DFT results

When LaY15Au16 (1 1 1) (Fm-3m) is calculated with r2SCAN, the surface energy γ is 1.12 J m⁻².
When the (102) surface of AgBiOS (P4/nmm) is calculated with r²SCAN+rVV10, the surface energy γ is 0.79 J m⁻².
When Mg3Te2Se (Cc) is calculated with G0W0 with spin-orbit coupling, the computed bandgap is 3.85 eV.
When AgCuHgGeTe4 (1 2 1) (I-4) is calculated with r2SCAN, the surface energy γ is 0.34 J m⁻².
We ran revTPSS on Rh6Ga19 (C2/m) and found that its computed bandgap is 0.00 eV.
When AgAlSeS (Cc) is calculated with the study of doping limits (r²SCAN+rVV10, against HSE06's band edges), the upper limit of the Fermi level under n-type doping, measured down from the CBM is 1.06 eV and the VBM-referenced Fermi energy at the hole-doping limit is 0.07 eV.
When LuIrBr (P-3m1) is calculated with r²SCAN+rVV10, the bulk modulus K is 50 GPa.
When Ruddlesden-Popper K3Zn2F7 is calculated with r2SCAN, the G is 28 GPa and the Young's modulus E is 74 GPa.
We ran r²SCAN+rVV10 on Cs3(O2)2 (Fdd2) (remark: the magnetic order is undecided) and found that its site magnetic moment (max.) is 0.19 μ_B, its magnetic polarization J is 0.07 T and its min(E_non-FM) − EFM is 1 meV per magnetic atom.
We ran the study of adsorption in HSE06+D4 (starting from r²SCAN+rVV10's structures) on the (11-20) surface of InGaAsP (R3m) and found that its HSE06-D4 Ead of O is 0.53 eV, its HSE06-D4 Ead of S is -0.38 eV and its HSE06-D4 adsorption energy of O relative to that of S is 0.908 eV.
When BaLa8CoSi6O26 (P3) is calculated with r²SCAN+U, the r2SCAN+U full-QHA orientation-averaged linear expansion coefficient αL(300 K) is 9.4 ppm/K and the degree of cancellation of the positive thermal expansivity contribution by negative-γ phonon modes at room temperature (Hubbard-corrected r2SCAN) is 0.00 %.
When Ba4MgSi2N6 (Fddd) is calculated with r²SCAN+rVV10, the computed bandgap is 1.90 eV.
We ran r2SCAN on Ta11O2 (P1) (remark: with most of the surface rearranged) and found that its Wulff shape elongation is 1.04, its flatness of the crystal's equilibrium form is 1.06, its largest {hkl} Wulff area fraction is 16 %, its Wulff-averaged surface energy is 2.406 J m⁻², its ΔEf (5 nm particle) is -0.304 eV/atom and its equilibrium crystal shape (ECS) sphericity Ψ is 0.94.
We ran r²SCAN+rVV10 on HgGa2O4 (Fd-3m) and found that its net magnetization is 0.00 μB per atom.
When Hf4Co2In3Ga2 (P2/m) is calculated with r2SCAN, the average volume per atom is 18.6 Å³ per atom.
We ran r2SCAN on Pd4B (1 1 0) (C2/c) and found that its surface energy γ is 1.60 J m⁻².
When Pd2Cu5 (Cmmm) is calculated with r²SCAN+rVV10, the G is 58 GPa and the Young's modulus E is 156 GPa.
When AlVO3 (R-3) is calculated with r²SCAN+rVV10, the average volume per atom is 9.2 Å³ per atom.
When spinel Y2CdS4 (1 0 0) (Fd-3m) (atoms: as cut, against: water) is calculated with HSE06, as a correction to r²SCAN+rVV10, the IP_HSE06 is 5.17 eV and the EA (HSE06) is 3.07 eV.
When LiNdTi2O6 (Pmc21) is calculated with r2SCAN, the bulk modulus K is 142 GPa.
When the (011) surface of SrGa2Te2Se2 (Cccm) is calculated with r²SCAN+rVV10, the E_vac − E_VBM is 5.94 eV.
We ran r²SCAN+U+rVV10 on Mo7TeBr16Cl8 (Cm) and found that its bulk modulus K is 14 GPa.
We ran r2SCAN on the neutral carbon vacancy in ordered Hf0.8Zr0.2C (I4/m) (C-rich chemical potentials) and found that its E_form is 1.17 eV.
We ran r²SCAN+rVV10 on CaZnSn (P63/mmc) and found that its formation energy is -0.57 eV/atom.
We ran HSEsol on In2GeS (I-42d) and found that its computed minimum direct band gap is 0.67 eV, its computed Eg (with SOC) is 0.65 eV, its calculated density is 5.15 g/cm^3 and its decomposition energy ΔEd (compound minus competing phases) is 45 meV per atom.
We ran r2SCAN on Ru4Al3B2 (P4/mmm) and found that its net magnetization is 0.00 μB per atom.
We ran r2SCAN on Hf6PtC4 (Cmcm) and found that its G is 135 GPa and its Young's modulus E is 333 GPa.
We ran HSE06 on InGaSeS (P-3m1) and found that its isolated monolayer bandgap (HSE06) is 2.75 eV.
We ran r2SCAN on NbCrSi (P-62m) and found that its bulk modulus K is 173 GPa.
We ran r²SCAN+rVV10 on AlTeI (P21/c) and found that its average volume per atom is 35.7 Å³ per atom.
We ran HSE06 on GdCuO3 (Pnma) and found that its average volume per atom is 11.8 Å³ per atom.
We ran HSE06 on Ba2(C3O3N3)(OCN) (P-1) and found that its net magnetization is 0.00 μB per atom.